First-principles data

SiSeS [I-42d] by Meep, on r2SCAN with the gap of HSE06 => wire-grid extinction ratio at 193 nm 32.5 dB, wire-grid transmittance at 193 nm 30 %
strontium gallate (SrGa2O4) [P2_1/c] by Meep, on r2SCAN with the gap of HSE06 => wire-grid extinction ratio at 193 nm 6.9 dB, wire-grid transmittance at 193 nm 64 %